Simulation summary

[r²SCAN] bismuth gallium oxide Bi25GaO39 (#1): EFG V_zz (Ga) = -1.93 ×10²¹ V/m², asymmetry parameter η of the Ga EFG tensor = 0.34, Ga quadrupolar coupling magnitude = 7.96 MHz, position of the highest-frequency peak in the gallium NQR spectrum = 4.06 MHz
[r²SCAN] silver nickel titanium sulfide AgNiTiS3 (#11): EFG V_zz (Ti) = 1.55 ×10²¹ V/m², asymmetry parameter η of the Ti EFG tensor = 0.50, Ti quadrupolar coupling magnitude = 9.27 MHz, position of the highest-frequency peak in the titanium NQR spectrum = 1.94 MHz
[r2SCAN+rVV10] BaCeSe4 (C2/m): EFG V_zz (Ba) = 4.20 ×10²¹ V/m², asymmetry parameter η of the Ba EFG tensor = 0.93, Ba quadrupolar coupling magnitude = 24.0 MHz, position of the highest-frequency peak in the barium NQR spectrum = 13.6 MHz
[r2SCAN+rVV10] C12H15CuN3O5 (#2): EFG V_zz (Cu) = -17.7 ×10²¹ V/m², asymmetry parameter η of the Cu EFG tensor = 0.05, Cu quadrupolar coupling magnitude = 94.0 MHz, position of the highest-frequency peak in the copper NQR spectrum = 47.0 MHz
[r2SCAN+U] MgCoP2O7 (C2): EFG V_zz (Mg) = 1.42 ×10²¹ V/m², asymmetry parameter η of the Mg EFG tensor = 0.04, Mg quadrupolar coupling magnitude = 6.81 MHz, position of the highest-frequency peak in the magnesium NQR spectrum = 2.04 MHz, EFG V_zz (Co) = 10.6 ×10²¹ V/m², asymmetry parameter η of the Co EFG tensor = 0.54
[r²SCAN] Pd3Au2Sn (Cmmm): EFG V_zz (Sn) = 2.06 ×10²¹ V/m², asymmetry parameter η of the Sn EFG tensor = 0.34
[r²SCAN] intermetallic NiPt3Cu4 (#71): EFG V_zz (Ni) = -5.62 ×10²¹ V/m², asymmetry parameter η of the Ni EFG tensor = 0.13, Ni quadrupolar coupling magnitude = 22.0 MHz, position of the highest-frequency peak in the nickel NQR spectrum = 11.0 MHz
[r²SCAN] FeB2 (Pnma): EFG V_zz (Fe) = -1.60 ×10²¹ V/m², asymmetry parameter η of the Fe EFG tensor = 0.81, EFG V_zz (B) = -0.80 ×10²¹ V/m², asymmetry parameter η of the B EFG tensor = 0.19, B quadrupolar coupling magnitude = 0.786 MHz, position of the highest-frequency peak in the boron NQR spectrum = 0.396 MHz
[r2SCAN+rVV10] niobium molybdenum telluride NbMoTe4 (#12): EFG V_zz (Nb) = -8.79 ×10²¹ V/m², asymmetry parameter η of the Nb EFG tensor = 0.33, Nb quadrupolar coupling magnitude = 68.0 MHz, position of the highest-frequency peak in the niobium NQR spectrum = 11.2 MHz, EFG V_zz (Mo) = -7.73 ×10²¹ V/m², asymmetry parameter η of the Mo EFG tensor = 0.15
[r²SCAN] Co2GeP (#14): EFG V_zz (Ge) = 8.27 ×10²¹ V/m², asymmetry parameter η of the Ge EFG tensor = 0.88, Ge quadrupolar coupling magnitude = 39.2 MHz, position of the highest-frequency peak in the germanium NQR spectrum = 6.11 MHz, EFG V_zz (P) = -4.38 ×10²¹ V/m², asymmetry parameter η of the P EFG tensor = 0.10
[r²SCAN] intermetallic Ca2Ir3Sn (#166): EFG V_zz (Ca) = -0.82 ×10²¹ V/m², asymmetry parameter η of the Ca EFG tensor = 0.00, Ca quadrupolar coupling magnitude = 0.812 MHz, position of the highest-frequency peak in the calcium NQR spectrum = 0.174 MHz, EFG V_zz (Sn) = -11.6 ×10²¹ V/m², asymmetry parameter η of the Sn EFG tensor = 0.00
[r²SCAN] magnesium cadmium zinc sulfide MgCdZn2S4 (#121): EFG V_zz (Mg) = -0.70 ×10²¹ V/m², asymmetry parameter η of the Mg EFG tensor = 0.00, Mg quadrupolar coupling magnitude = 3.38 MHz, position of the highest-frequency peak in the magnesium NQR spectrum = 1.01 MHz, EFG V_zz (Cd) = -2.05 ×10²¹ V/m², asymmetry parameter η of the Cd EFG tensor = 0.00
[r2SCAN+rVV10] yttrium bismuth sulfide Y2BiS (#166): EFG V_zz (Y) = 0.51 ×10²¹ V/m², asymmetry parameter η of the Y EFG tensor = 0.00, EFG V_zz (Bi) = 4.66 ×10²¹ V/m², asymmetry parameter η of the Bi EFG tensor = 0.00, Bi quadrupolar coupling magnitude = 47.5 MHz, position of the highest-frequency peak in the bismuth NQR spectrum = 7.92 MHz
[r2SCAN+rVV10] C12H19NO2 (Cc): EFG V_zz (N) = -7.45 ×10²¹ V/m², asymmetry parameter η of the N EFG tensor = 0.08, N quadrupolar coupling magnitude = 3.68 MHz, position of the highest-frequency peak in the nitrogen NQR spectrum = 2.84 MHz
[r²SCAN] AuSb2As (Pmm2): EFG V_zz (As) = -1.97 ×10²¹ V/m², asymmetry parameter η of the As EFG tensor = 0.67, As quadrupolar coupling magnitude = 14.8 MHz, position of the highest-frequency peak in the arsenic NQR spectrum = 7.96 MHz
[r²SCAN] intermetallic TiNbMnRu (#99): EFG V_zz (Ru) = -0.31 ×10²¹ V/m², asymmetry parameter η of the Ru EFG tensor = 0.00, Ru quadrupolar coupling magnitude = 3.47 MHz, position of the highest-frequency peak in the ruthenium NQR spectrum = 1.04 MHz